DFT results

formula; system; method; remark; result
porous organosilica glass (SiCOH) with Me/Si = 2/3 (simulation cell: Si27C18O45H54); one HCl molecule, single-cell bottleneck, center-to-nearest-atom distance 3.06 Å in the pristine glass, closest gas–glass approach 2.10 Å between H and H; r2SCAN+rVV10; "not checked against measurements; the glass is a bond-switching model; a lower path may be missing; the top is approximate, as no saddle converged"; "barrier to permeation (highest point of the easiest path through the glass, relative to the free gas) -0.22 eV; barrier to diffusion (highest point of the easiest path through the glass, relative to the lowest site) 0.24 eV; zero-point correction to the barrier to permeation 0.02 eV"
MgSiO3 in the amorphous state; one H2 molecule, single-cell bottleneck in a ring containing 2 magnesium, 3 silicon and 5 oxygen atoms, center-to-nearest-atom distance 1.98 Å in the pristine glass, closest approach 1.96 Å between H and O; r2SCAN on r2SCAN+rVV10 geometries; "not checked against measurements; a learned potential made the glass; bonds of the glass change"; "barrier to permeation (highest point of the easiest path through the glass, relative to the free gas) 1.08 eV; barrier to diffusion (highest point of the easiest path through the glass, relative to the lowest site) 1.06 eV"
P-doped amorphous SiO2 (PSG) with eight Si atoms for every P atom (simulation cell Si32P4O74); one CO molecule, passing through a ring of 8 Si and 8 O at one periodic cell's bottleneck, centred 1.76 Å from the nearest atom of the undisturbed structure, closest contact 2.41 Å between C of the gas and O of the glass; r2SCAN on r2SCAN+rVV10 geometries; "not checked against measurements; the glass is a bond-switching model"; "barrier to permeation (highest point of the easiest path through the glass, relative to the free gas) 1.34 eV; barrier to diffusion (highest point of the easiest path through the glass, relative to the lowest site) 1.40 eV"
H-containing amorphous SiBCN (8 at.% H, simulated as Si28B24N54C8H10); one He atom; r2SCAN+rVV10; "not checked against measurements; the glass is a bond-switching model"; "barrier to permeation (highest point of the easiest path through the glass, relative to the free gas, median over 5 cells) 0.26 eV; barrier to permeation with zero-point energy (highest point of the easiest path through the glass, relative to the free gas, median over 5 cells) 0.31 eV; barrier to diffusion (highest point of the easiest path through the glass, relative to the lowest site, median over 5 cells) 0.30 eV; barrier to diffusion with zero-point energy (highest point of the easiest path through the glass, relative to the lowest site, median over 5 cells) 0.33 eV"